First-principles data

Measurements on W (Im-3m) find a C44 of 151.4 GPa (single crystal), a Poisson's ratio of 0.284 (bcc), a longitudinal speed of sound of 5220 m/s, or 5.22 km/s (298 K, annealed), a transverse speed of sound of 2.9 km/s and a Debye temperature of 405 K (calorimetric, low-temperature limit). W was studied in revPBE, where its elastic stiffness c44 equals 137.7 GPa, its isotropic Poisson ratio (VRH) equals 0.291, its longitudinal sound speed in the polycrystalline material equals 5.135 km/s, its polycrystalline shear wave velocity equals 2.786 km/s and its elastic Debye temperature θ_D equals 364.5 K.